Relaxed structures from a DFT study of interstitial H at the Al core of the 30° Shockley partial in AlSb (F-43m)

They can include metastable forms and reference structures, such as a clean host or a free molecule. Learned potentials proposed many of the starting structures, and made any amorphous part.

The defect in the perfect supercell (Al288HSb288, charge +3), relaxed in r2SCAN:
577
Lattice="22.7057 -21.4071 0 22.7057 21.4071 0 0 0 17.4789" pbc="T T T"
Sb 22.706 -18.732 0.001
Al 25.229 -17.843 0.001
Sb 17.659 -15.161 0.003
Sb 25.227 -15.165 0
Al 20.183 -14.273 0.002
Al 27.75 -14.277 0.001
Sb 12.612 -11.592 0.002
Sb 20.181 -11.596 0.001
Sb 27.749 -11.599 0
Al 15.135 -10.704 0.003
Al 22.704 -10.708 0.001
Al 30.272 -10.713 0.001
Sb 15.135 -8.028 0.001
Sb 22.703 -8.03 0
Sb 30.27 -8.034 0
Al 32.793 -7.155 0.003
Al 10.089 -7.137 0.001
Al 17.657 -7.139 0.001
Al 25.225 -7.142 0.001
Sb 10.09 -4.461 0
Sb 17.658 -4.463 0
Sb 25.224 -4.463 0
Sb 32.787 -4.474 0.012
Sb 40.369 -4.467 -0.001
Al 5.045 -3.57 0.001
Al 12.612 -3.571 0.001
Al 20.179 -3.573 0.001
Al 27.744 -3.574 0.004
Al 35.304 -3.597 0.005
Sb 5.046 -0.893 0
Sb 12.613 -0.895 0
Sb 20.179 -0.896 0
Sb 27.722 -0.896 0.01
Sb 42.893 -0.896 0.001
Al 0.004 -0.003 0
Al 7.569 -0.004 0.001
Al 15.134 -0.005 0.001
Al 22.699 -0.004 0.002
Al 30.229 0.007 0.036
Al 37.859 0.018 0.006
Sb 7.568 2.674 0
Sb 15.135 2.671 0
Sb 22.7 2.674 0.001
Sb 30.261 2.682 0.008
Sb 37.847 2.686 0.014
Al 10.09 3.562 0.001
Al 17.656 3.561 0.001
Al 25.219 3.567 0.004
Al 32.771 3.604 0.037
Al 40.375 3.572 0.005
Sb 10.09 6.239 0
Sb 17.658 6.238 -0.001
Sb 25.224 6.244 0.001
Sb 32.788 6.27 0.011
Al 12.613 7.128 0
Al 20.179 7.129 0
Al 27.744 7.138 0.005
Al 35.318 7.141 0.006
Sb 12.613 9.805 -0.001
Sb 20.182 9.807 -0.001
Sb 27.748 9.814 0.001
Al 15.136 10.691 -0.001
Al 22.703 10.699 0
Al 30.269 10.705 0.002
Sb 15.139 13.37 0
Sb 22.705 13.377 -0.001
Sb 30.272 13.381 0
Al 25.227 14.268 0
Sb 25.229 16.946 -0.001
Al 20.187 17.833 -0.002
Sb 35.342 -0.912 0.065
Al 21.446 -17.841 2.187
Sb 21.443 -15.164 2.186
Sb 29.012 -15.166 2.185
Al 16.397 -14.271 2.189
Al 23.966 -14.275 2.186
Sb 16.396 -11.595 2.186
Sb 23.965 -11.597 2.185
Sb 31.534 -11.6 2.184
Al 11.349 -10.702 2.188
Al 18.919 -10.707 2.187
Al 26.488 -10.709 2.186
Sb 11.351 -8.027 2.186
Sb 18.919 -8.03 2.185
Sb 26.487 -8.031 2.185
Sb 34.058 -8.036 2.186
Al 13.873 -7.138 2.187
Al 21.441 -7.141 2.186
Al 29.009 -7.143 2.186
Al 36.58 -7.149 2.183
Sb 6.307 -4.46 2.184
Sb 13.874 -4.462 2.185
Sb 21.441 -4.463 2.185
Sb 29.006 -4.464 2.187
Sb 36.583 -4.468 2.182
Al 8.829 -3.571 2.186
Al 16.396 -3.573 2.186
Al 23.962 -3.573 2.187
Al 31.524 -3.573 2.195
Al 39.105 -3.575 2.181
Sb 1.263 -0.894 2.184
Sb 8.83 -0.894 2.184
Sb 16.396 -0.896 2.185
Sb 23.955 -0.895 2.189
Sb 31.525 -0.895 2.195
Sb 39.108 -0.896 2.184
Al 3.786 -0.003 2.185
Al 11.352 -0.004 2.186
Al 18.917 -0.006 2.186
Al 26.471 0.001 2.197
Al 34.042 0.008 2.225
Al 41.632 -0.002 2.184
Sb 3.784 2.675 2.185
Sb 11.351 2.672 2.185
Sb 18.918 2.671 2.185
Sb 26.481 2.677 2.189
Sb 34.054 2.683 2.196
Sb 41.629 2.675 2.188
Al 6.307 3.563 2.186
Al 13.873 3.561 2.185
Al 21.439 3.563 2.187
Al 28.999 3.573 2.195
Al 36.577 3.575 2.197
Sb 13.874 6.238 2.184
Sb 21.441 6.24 2.184
Sb 29.005 6.249 2.189
Sb 36.579 6.248 2.189
Al 8.829 7.129 2.185
Al 16.396 7.127 2.184
Al 23.962 7.133 2.187
Al 31.523 7.149 2.199
Sb 16.398 9.804 2.183
Sb 23.965 9.81 2.184
Sb 31.53 9.821 2.19
Al 11.351 10.693 2.185
Al 18.92 10.695 2.184
Al 26.486 10.703 2.187
Sb 18.922 13.374 2.182
Sb 26.489 13.38 2.184
Al 21.444 14.265 2.183
Al 29.011 14.27 2.186
Sb 21.445 16.944 2.183
Al 23.968 17.835 2.184
Sb 22.706 -18.733 4.37
Al 25.229 -17.843 4.371
Sb 17.659 -15.163 4.371
Sb 25.228 -15.165 4.37
Al 20.182 -14.274 4.371
Al 27.75 -14.276 4.37
Sb 12.611 -11.593 4.372
Sb 20.181 -11.597 4.37
Sb 27.75 -11.598 4.369
Al 15.134 -10.705 4.372
Al 22.703 -10.708 4.371
Al 30.272 -10.711 4.37
Sb 15.135 -8.029 4.371
Sb 22.703 -8.03 4.37
Sb 30.272 -8.033 4.369
Al 10.089 -7.137 4.372
Al 17.657 -7.14 4.371
Al 25.225 -7.141 4.37
Al 32.793 -7.145 4.37
Sb 10.09 -4.46 4.37
Sb 17.657 -4.463 4.37
Sb 25.224 -4.463 4.37
Sb 32.794 -4.466 4.371
Sb 40.367 -4.465 4.364
Al 5.046 -3.571 4.37
Al 12.612 -3.571 4.371
Al 20.179 -3.573 4.371
Al 27.743 -3.572 4.372
Al 35.315 -3.578 4.365
Sb 5.047 -0.893 4.368
Sb 12.612 -0.895 4.37
Sb 20.176 -0.896 4.371
Sb 27.742 -0.894 4.373
Sb 35.325 -0.9 4.377
Sb 42.892 -0.895 4.366
Al 0.003 -0.003 4.369
Al 7.569 -0.004 4.37
Al 15.134 -0.006 4.371
Al 22.695 -0.004 4.374
Al 30.26 0.002 4.378
Al 37.845 0.002 4.367
Sb 7.568 2.674 4.37
Sb 15.135 2.671 4.37
Sb 22.7 2.674 4.371
Sb 30.267 2.678 4.374
Sb 37.843 2.677 4.373
Al 10.09 3.562 4.37
Al 17.656 3.56 4.37
Al 25.22 3.568 4.374
Al 32.786 3.576 4.379
Al 40.366 3.568 4.372
Sb 10.09 6.239 4.369
Sb 17.659 6.237 4.368
Sb 25.223 6.245 4.372
Sb 32.792 6.25 4.375
Al 12.613 7.127 4.37
Al 20.179 7.129 4.37
Al 27.743 7.138 4.374
Al 35.315 7.14 4.374
Sb 12.614 9.805 4.368
Sb 20.182 9.807 4.367
Sb 27.747 9.814 4.372
Al 15.136 10.692 4.367
Al 22.703 10.698 4.369
Al 30.268 10.708 4.375
Sb 15.139 13.371 4.364
Sb 22.706 13.376 4.367
Sb 30.271 13.383 4.372
Al 17.66 14.263 4.366
Al 25.228 14.268 4.37
Sb 25.229 16.946 4.368
Al 20.184 17.834 4.367
Al 36.581 -7.151 6.548
Sb 36.586 -4.472 6.542
Al 39.106 -3.576 6.548
Sb 39.112 -0.898 6.544
Al 34.044 0.006 6.536
Sb 16.4 9.801 6.549
Sb 18.924 13.372 6.548
Sb 21.447 16.943 6.549
Al 21.446 -17.841 6.555
Sb 21.444 -15.164 6.555
Sb 29.012 -15.166 6.554
Al 16.397 -14.272 6.556
Al 23.966 -14.275 6.556
Sb 16.396 -11.596 6.556
Sb 23.966 -11.597 6.555
Sb 31.534 -11.6 6.553
Al 11.349 -10.703 6.557
Al 18.919 -10.707 6.556
Al 26.488 -10.709 6.555
Sb 11.35 -8.027 6.556
Sb 18.919 -8.03 6.555
Sb 26.488 -8.031 6.554
Sb 34.058 -8.036 6.551
Al 13.873 -7.138 6.556
Al 21.441 -7.141 6.556
Al 29.009 -7.143 6.554
Sb 6.306 -4.459 6.555
Sb 13.873 -4.462 6.555
Sb 21.441 -4.463 6.555
Sb 29.008 -4.464 6.554
Al 8.829 -3.571 6.556
Al 16.395 -3.573 6.556
Al 23.962 -3.572 6.556
Al 31.528 -3.573 6.552
Sb 1.266 -0.894 6.55
Sb 8.829 -0.894 6.555
Sb 16.395 -0.896 6.555
Sb 23.961 -0.894 6.556
Sb 31.528 -0.895 6.557
Al 3.788 -0.003 6.554
Al 11.351 -0.005 6.556
Al 18.916 -0.006 6.557
Al 26.48 -0.001 6.557
Al 41.634 -0.002 6.55
Sb 3.784 2.675 6.555
Sb 11.351 2.672 6.554
Sb 18.918 2.672 6.555
Sb 26.483 2.676 6.557
Sb 34.055 2.68 6.558
Sb 41.628 2.675 6.554
Al 6.307 3.563 6.555
Al 13.873 3.561 6.555
Al 21.438 3.563 6.556
Al 29.003 3.571 6.557
Al 36.578 3.572 6.554
Sb 13.874 6.238 6.554
Sb 21.44 6.241 6.555
Sb 29.007 6.247 6.557
Sb 36.579 6.246 6.556
Al 8.829 7.129 6.555
Al 16.397 7.124 6.553
Al 23.961 7.134 6.557
Al 31.527 7.14 6.558
Sb 23.964 9.811 6.555
Sb 31.532 9.815 6.557
Al 11.351 10.693 6.553
Al 18.92 10.694 6.552
Al 26.485 10.703 6.556
Sb 26.488 13.38 6.555
Al 21.445 14.264 6.552
Al 29.01 14.271 6.557
Al 23.969 17.835 6.553
Sb 22.706 -18.732 8.739
Al 25.229 -17.842 8.74
Sb 17.659 -15.163 8.74
Sb 25.228 -15.165 8.74
Al 20.183 -14.274 8.74
Al 27.751 -14.277 8.74
Sb 12.611 -11.594 8.741
Sb 20.181 -11.597 8.74
Sb 27.75 -11.599 8.739
Al 15.134 -10.705 8.741
Al 22.704 -10.708 8.74
Al 30.272 -10.712 8.739
Sb 15.135 -8.029 8.74
Sb 22.703 -8.03 8.74
Sb 30.272 -8.033 8.738
Al 10.089 -7.137 8.742
Al 17.657 -7.14 8.741
Al 25.225 -7.141 8.739
Al 32.794 -7.15 8.736
Sb 10.09 -4.461 8.74
Sb 17.657 -4.463 8.74
Sb 25.225 -4.463 8.739
Sb 32.793 -4.47 8.733
Sb 40.374 -4.471 8.727
Al 5.045 -3.57 8.74
Al 12.612 -3.572 8.741
Al 20.179 -3.573 8.741
Al 27.745 -3.572 8.738
Al 35.313 -3.588 8.719
Sb 5.045 -0.893 8.74
Sb 12.612 -0.895 8.74
Sb 20.179 -0.896 8.74
Sb 27.741 -0.895 8.74
Sb 35.334 -0.907 8.695
Sb 42.903 -0.897 8.727
Al 0.012 -0.002 8.736
Al 7.568 -0.004 8.741
Al 15.133 -0.006 8.741
Al 22.699 -0.004 8.741
Al 30.257 0.003 8.735
Al 37.853 0.006 8.72
Sb 7.567 2.673 8.74
Sb 15.135 2.671 8.74
Sb 22.7 2.674 8.74
Sb 30.267 2.678 8.742
Sb 37.845 2.678 8.735
Al 10.09 3.562 8.74
Al 17.656 3.561 8.74
Al 25.22 3.567 8.74
Al 32.784 3.578 8.736
Al 40.37 3.569 8.738
Sb 10.09 6.239 8.739
Sb 17.658 6.238 8.739
Sb 25.224 6.244 8.741
Sb 32.792 6.25 8.742
Al 12.612 7.127 8.739
Al 20.178 7.129 8.74
Al 27.744 7.138 8.741
Al 35.316 7.138 8.739
Sb 12.613 9.804 8.737
Sb 20.181 9.807 8.738
Sb 27.748 9.814 8.74
Al 15.138 10.683 8.734
Al 22.702 10.699 8.74
Al 30.269 10.705 8.742
Sb 15.144 13.36 8.725
Sb 22.705 13.377 8.738
Sb 30.272 13.381 8.741
Al 17.664 14.257 8.734
Al 25.227 14.268 8.74
Sb 25.228 16.946 8.738
Al 20.19 17.832 8.735
Al 34.002 0.035 10.803
Al 21.447 -17.84 10.925
Sb 21.444 -15.164 10.925
Sb 29.012 -15.166 10.924
Al 16.399 -14.271 10.925
Al 23.967 -14.275 10.925
Sb 16.396 -11.596 10.925
Sb 23.966 -11.597 10.924
Sb 31.534 -11.601 10.923
Al 11.349 -10.704 10.926
Al 18.919 -10.707 10.926
Al 26.488 -10.709 10.925
Sb 11.35 -8.028 10.925
Sb 18.919 -8.03 10.925
Sb 26.488 -8.031 10.924
Sb 34.056 -8.037 10.921
Al 36.588 -7.18 10.91
Al 13.873 -7.139 10.926
Al 21.441 -7.14 10.925
Al 29.009 -7.145 10.923
Sb 6.306 -4.46 10.924
Sb 13.874 -4.463 10.925
Sb 21.442 -4.463 10.925
Sb 29.007 -4.465 10.922
Sb 36.605 -4.5 10.881
Al 8.829 -3.571 10.926
Al 16.395 -3.573 10.926
Al 23.963 -3.572 10.925
Al 31.528 -3.582 10.912
Al 39.124 -3.588 10.915
Sb 1.263 -0.894 10.924
Sb 8.829 -0.894 10.925
Sb 16.395 -0.896 10.925
Sb 23.961 -0.894 10.925
Sb 31.514 -0.902 10.925
Sb 39.142 -0.907 10.884
Al 3.785 -0.003 10.926
Al 11.351 -0.005 10.926
Al 18.916 -0.006 10.925
Al 26.48 0 10.924
Al 41.662 0.001 10.912
Sb 3.784 2.675 10.925
Sb 11.351 2.672 10.924
Sb 18.918 2.672 10.925
Sb 26.481 2.676 10.925
Sb 34.057 2.695 10.926
Sb 41.628 2.676 10.924
Al 6.307 3.563 10.925
Al 13.873 3.561 10.925
Al 21.438 3.563 10.925
Al 28.997 3.574 10.92
Al 36.586 3.575 10.914
Sb 13.874 6.238 10.924
Sb 21.441 6.241 10.924
Sb 29.006 6.249 10.926
Sb 36.58 6.247 10.924
Al 8.829 7.128 10.925
Al 16.396 7.126 10.925
Al 23.961 7.133 10.925
Al 31.527 7.14 10.925
Sb 16.398 9.804 10.923
Sb 23.964 9.811 10.924
Sb 31.532 9.815 10.926
Al 11.351 10.691 10.923
Al 18.92 10.694 10.923
Al 26.485 10.702 10.926
Sb 18.922 13.372 10.921
Sb 26.488 13.38 10.924
Al 21.444 14.265 10.923
Al 29.01 14.27 10.926
Sb 21.446 16.943 10.921
Al 23.969 17.835 10.924
Sb 35.526 -1.043 12.749
Sb 22.706 -18.733 13.109
Al 25.229 -17.843 13.11
Sb 17.66 -15.16 13.11
Sb 25.227 -15.165 13.109
Al 20.184 -14.272 13.111
Al 27.75 -14.277 13.11
Sb 12.611 -11.596 13.111
Sb 20.181 -11.596 13.11
Sb 27.749 -11.599 13.109
Al 15.134 -10.706 13.111
Al 22.704 -10.707 13.11
Al 30.272 -10.714 13.109
Sb 15.135 -8.03 13.11
Sb 22.704 -8.029 13.109
Sb 30.269 -8.035 13.108
Al 32.792 -7.156 13.109
Al 10.089 -7.137 13.111
Al 17.657 -7.14 13.11
Al 25.226 -7.141 13.109
Sb 10.09 -4.461 13.11
Sb 17.657 -4.463 13.109
Sb 25.226 -4.462 13.109
Sb 32.778 -4.471 13.106
Sb 40.373 -4.47 13.105
Al 35.33 -3.715 13.086
Al 5.045 -3.57 13.11
Al 12.612 -3.572 13.11
Al 20.179 -3.573 13.11
Al 27.747 -3.573 13.108
Sb 5.046 -0.893 13.109
Sb 12.612 -0.895 13.109
Sb 20.179 -0.896 13.109
Sb 27.742 -0.894 13.11
Sb 42.892 -0.896 13.109
Al 0.004 -0.003 13.11
Al 7.568 -0.004 13.11
Al 15.134 -0.006 13.11
Al 22.698 -0.004 13.11
Al 30.252 0.019 13.1
Al 37.977 0.033 13.089
Sb 7.568 2.673 13.109
Sb 15.135 2.671 13.109
Sb 22.701 2.674 13.11
Sb 30.254 2.687 13.112
Sb 37.841 2.693 13.108
Al 10.09 3.562 13.11
Al 17.656 3.561 13.11
Al 25.22 3.568 13.111
Al 32.767 3.578 13.101
Al 40.376 3.574 13.112
Sb 10.09 6.239 13.109
Sb 17.658 6.238 13.109
Sb 25.223 6.244 13.11
Sb 32.792 6.25 13.111
Al 12.613 7.127 13.109
Al 20.179 7.129 13.11
Al 27.743 7.137 13.111
Al 35.317 7.137 13.11
Sb 12.613 9.805 13.108
Sb 20.181 9.807 13.108
Sb 27.748 9.814 13.11
Al 15.136 10.69 13.109
Al 22.703 10.699 13.109
Al 30.269 10.705 13.111
Sb 15.139 13.37 13.107
Sb 22.705 13.377 13.108
Sb 30.272 13.381 13.11
Al 17.662 14.257 13.107
Al 25.227 14.268 13.11
Sb 25.229 16.946 13.108
Al 20.19 17.833 13.107
H 34.693 -0.462 14.204
Al 21.447 -17.841 15.295
Sb 21.443 -15.164 15.295
Sb 29.012 -15.166 15.294
Al 16.399 -14.27 15.297
Al 23.966 -14.275 15.295
Sb 16.396 -11.595 15.295
Sb 23.966 -11.597 15.294
Sb 31.534 -11.601 15.293
Al 11.349 -10.704 15.296
Al 18.919 -10.706 15.296
Al 26.488 -10.709 15.295
Sb 11.351 -8.028 15.295
Sb 18.919 -8.03 15.294
Sb 26.487 -8.031 15.294
Sb 34.056 -8.036 15.294
Al 36.581 -7.157 15.295
Al 13.873 -7.138 15.295
Al 21.441 -7.14 15.295
Al 29.009 -7.145 15.295
Sb 6.306 -4.46 15.294
Sb 13.874 -4.462 15.294
Sb 21.442 -4.463 15.294
Sb 29.006 -4.465 15.294
Sb 36.591 -4.472 15.305
Al 8.829 -3.571 15.295
Al 16.395 -3.573 15.295
Al 23.963 -3.572 15.295
Al 31.531 -3.596 15.309
Al 39.117 -3.583 15.289
Sb 1.263 -0.894 15.294
Sb 8.829 -0.894 15.294
Sb 16.396 -0.896 15.294
Sb 23.961 -0.894 15.294
Sb 31.458 -0.911 15.309
Sb 39.113 -0.904 15.307
Al 3.786 -0.003 15.295
Al 11.351 -0.004 15.295
Al 18.917 -0.006 15.295
Al 26.479 0.001 15.296
Al 41.64 0 15.297
Sb 3.784 2.675 15.294
Sb 11.351 2.672 15.294
Sb 18.918 2.671 15.294
Sb 26.48 2.677 15.297
Sb 41.628 2.676 15.296
Sb 34.046 2.751 15.31
Al 6.307 3.563 15.295
Al 13.873 3.561 15.295
Al 21.439 3.563 15.295
Al 28.997 3.575 15.303
Al 36.6 3.577 15.311
Sb 13.874 6.238 15.293
Sb 21.441 6.241 15.294
Sb 29.006 6.249 15.297
Sb 36.579 6.249 15.296
Al 8.829 7.129 15.294
Al 16.396 7.126 15.294
Al 23.962 7.133 15.296
Al 31.526 7.141 15.297
Sb 16.398 9.804 15.293
Sb 23.965 9.81 15.294
Sb 31.532 9.816 15.295
Al 11.351 10.692 15.293
Al 18.92 10.694 15.293
Al 26.486 10.703 15.295
Sb 18.922 13.373 15.292
Sb 26.488 13.38 15.294
Al 21.445 14.265 15.293
Al 29.011 14.27 15.295
Sb 21.446 16.943 15.293
Al 23.969 17.835 15.294
Al 33.849 0.144 15.646
Al 17.661 14.261 17.477
